First-principles data

Task: estimate the rev-vdW-DF2 result for SiH$_{2}$I$_{2}$ adsorbate on CoSi$_{2}$(111), Si-terminated.
Answer: I-Si bond length within the adsorbate 2.46 Å and Si-H bond length within the adsorbate 1.49 Å

Task: estimate the rev-vdW-DF2 result for SiH2I2 adsorbed on Si-terminated PtSi(011) (axes b < a < c) precovered with 3.8 CH2CHCH2 per nm² (A = 1.58 nm²).
Answer: I-Si bond length within the adsorbate 2.46 Å and Si-H bond length within the adsorbate 1.49 Å